Calculated properties

NdBr3 (space group Cmcm), sheet, 1 layer by HSE06+D3(BJ) (remark: doubtful) => average electron effective mass 5.84 m₀
orthorhombic ordered Mg0.25Zn0.75Se0.25Te0.75 (space group Pmm2, No. 25) by PBEsol+D3(BJ) => average electron effective mass 0.11 m₀